{"formula": "beta-silicon nitride", "sg": "P6_3/m, hexagonal", "case": "P_{Si}–Ti_{Si} center, in its lowest form at each charge", "xc": "r²SCAN", "remark": "not checked against measurements", "transition level above valence band (+1/0) [eV]": 2.44, "pressure coefficient of the transition level's height above the valence band (+1/0) [meV/GPa]": 13, "pressure coefficient of the transition level's depth below the conduction band (+1/0) [meV/GPa]": 1}
{"formula": "HZO (HfZrO4)", "sg": "Pc, monoclinic", "case": "Sb_{Hf}, net spin 0 μB at charge -3 and 1 μB at charge -4, in a metastable form at charge -4", "xc": "HSE06", "remark": "one charge is never the lowest (negative U); the same atoms are lower as another defect; the host itself traps this carrier about as well", "transition level above valence band (-3/-4) [eV]": 5.54, "transition level below conduction band (-3/-4) [eV]": 0.08}